{"compound": "tetragonal MnIr₂Co", "space_group": "I4̄m2", "system": "(100) surface, film 5.5 angstroms in thickness", "method": "PBEsol", "remark": "doubtful", "work function [eV]": 5.03}
{"compound": "tetragonal Y₄ScAu₅", "space_group": "P4/mmm", "system": "(110) surface, film 9.9 angstroms in thickness", "method": "r2SCAN+SOC", "work function [eV]": 3.42}
{"compound": "tetragonal YbCu₂Si₂", "space_group": "I4/mmm", "system": "(100) surface, film 7.8 angstroms in thickness", "method": "r2SCAN+SOC", "work function [eV]": 4.16}
{"compound": "tetragonal Y₅SiSe₄", "space_group": "I4/m", "system": "(100) surface, film 18.1 angstroms in thickness", "method": "MS1", "work function [eV]": 2.46}
{"compound": "monoclinic Fe₈Co₂Si", "space_group": "C2/m", "system": "(100) surface, film 6.9 angstroms in thickness", "method": "HSE06", "work function [eV]": 4.24}
{"compound": "tetragonal TiMo₂", "space_group": "I4/mmm", "system": "(110) surface, film 8.8 angstroms in thickness", "method": "PBEsol", "work function [eV]": 4.57}
{"compound": "tetragonal Cu₈P", "space_group": "I4/mmm", "system": "(100) surface, film 7.6 angstroms in thickness", "method": "r2SCAN+D3(BJ)", "work function [eV]": 4.41}
{"compound": "orthorhombic PdAg₅", "space_group": "Cmmm", "system": "(100) surface, film 4.0 angstroms in thickness", "method": "PBEsol", "work function [eV]": 4.68}
{"compound": "AuBi2Te", "space_group": "R-3m", "system": "(11-20) surface, 4.2 Å film", "method": "PBEsol", "work function [eV]": 3.89}
{"compound": "TiNbMo4Ru2", "space_group": "R-3m", "system": "(10-10) surface, 5.1 Å film", "method": "HSE12s", "work function [eV]": 3.95}
{"compound": "SrCaRhGa", "space_group": "R3m", "system": "(11-20) surface, 4.3 Å film", "method": "PBEsol", "work function [eV]": 2.69}
{"compound": "rhombohedral FeCo₂Ni", "space_group": "R3m", "system": "(112̄0) surface, film 7.4 angstroms in thickness", "method": "BEEF-vdW", "work function [eV]": 4.49}
{"compound": "orthorhombic Zr₅C₄N", "space_group": "Immm", "system": "(010) surface, film 7.0 angstroms in thickness", "method": "PBEsol", "work function [eV]": 3.46}
{"compound": "CsCl-type LuCd", "space_group": "Pm3̄m", "system": "(110) surface, film 7.7 angstroms in thickness", "method": "rev-vdW-DF2", "work function [eV]": 3.92}
{"compound": "tetragonal Ni₂CuIn", "space_group": "I4̄m2", "system": "(100) surface, film 5.6 angstroms in thickness", "method": "PBEsol", "work function [eV]": 4.63}
{"compound": "tetragonal WPt₄", "space_group": "I4/m", "system": "(110) surface, film 13.2 angstroms in thickness", "method": "r2SCAN", "work function [eV]": 5.03}
{"compound": "tetragonal LaFeCN", "space_group": "P4/nmm", "system": "(100) surface, film 3.6 angstroms in thickness", "method": "BLYP", "remark": "doubtful", "work function [eV]": 1.86}
{"compound": "Sc4Ru3Si", "system": "(110) film, about 9 Å thick (on the ordered crystal's own axes), with Ir for the outermost Ru", "method": "HSE06", "work function [eV]": 4.16}
{"compound": "orthorhombic Ir₅Rh₄", "space_group": "Immm", "system": "(001) surface, film 11.4 angstroms in thickness", "method": "PBEsol", "work function [eV]": 5.58}
{"compound": "monoclinic lanthanum diantimonide", "space_group": "P2₁/c", "system": "(010) surface, film 14.5 angstroms in thickness", "method": "WC", "work function [eV]": 3.54}
{"compound": "triclinic PdSeI₂", "space_group": "P1̄", "system": "(010) surface, film 19.0 angstroms in thickness", "method": "PBEsol", "work function [eV]": 5.63}
{"compound": "tetragonal MoAl", "space_group": "P4/nmm", "system": "(100) surface, film 9.6 angstroms in thickness", "method": "SOGGA", "work function [eV]": 4.09}
{"compound": "cubic PdCu₂Al", "space_group": "F4̄3m", "system": "(110) surface, film 8.3 angstroms in thickness", "method": "LDA", "work function [eV]": 5.06}
{"compound": "tetragonal PdAg₄Zn₅", "space_group": "P4/mmm", "system": "(101) surface, film 12.1 angstroms in thickness", "method": "r2SCAN", "work function [eV]": 4.15}
{"compound": "tetragonal NbGa", "space_group": "I4₁/amd", "system": "(110) surface, film 7.7 angstroms in thickness", "method": "HSE06", "work function [eV]": 4.62}
{"compound": "trigonal Mo₂Al", "space_group": "P3̄m1", "system": "(101̄1) surface, film 4.4 angstroms in thickness", "method": "HSE06", "work function [eV]": 3.81}
{"compound": "monoclinic Ag₅BiTe₆", "space_group": "C2/m", "system": "(010) surface, film 18.6 angstroms in thickness", "method": "r2SCAN+SOC", "work function [eV]": 4.84}
{"compound": "rhombohedral Sc₄NiCu₂Ga", "space_group": "R3̄m", "system": "(112̄0) surface, film 11.4 angstroms in thickness", "method": "HSE06", "work function [eV]": 3.60}
{"compound": "orthorhombic HfCo₆Ga₅", "space_group": "Cmmm", "system": "(010) surface, film 12.2 angstroms in thickness", "method": "HSE06", "remark": "doubtful", "work function [eV]": 4.50}
{"compound": "BaAg2Sn2", "space_group": "I4/mmm", "system": "(100) surface, 4.8 Å film", "method": "PBEsol", "work function [eV]": 3.68}
{"compound": "AuSn₄", "system": "thin film exposing the (010) face, thickness ≈ 12 Å, Sb substituted for the outermost Sn", "method": "HISS", "work function [eV]": 4.62}
{"compound": "tetragonal Ba₂RhPdGa", "space_group": "P4/nmm", "system": "(101) surface, film 8.5 angstroms in thickness", "method": "r2SCAN", "work function [eV]": 2.68}